[GGA-PBEsol] Fe3Mn5 in Cmmm, neutral Fe vacancy (next to 4 Fe and 8 Mn), calculated in a cell of 32 atoms (remark: doubtful: the cells may be in different spin or electronic states, so their differences needn't come from the stated change): density of states within about 0.4 eV of the Fermi energy = 1.220 states/eV per atom, spin polarization near E_F = -3.87 %, total spin moment per cell = 2.425 Bohr magnetons, largest on-site spin moment = 1.643 Bohr magnetons